Simulation summary

TaW$_5$ (Cmmm), uniaxial ε_[001] = -3.6%, ε$_⊥$ = 0
functional: PBEsol
remark: without LO-TO splitting
maximum zone-center phonon frequency (no LO-TO splitting): 247 cm-1

ordered Cd$_{0.2}$Hg$_{0.8}$Se (Imm2)
functional: PET-OMat-S (machine-learned potential)
remark: without LO-TO splitting
maximum zone-center phonon frequency (no LO-TO splitting): 168 cm-1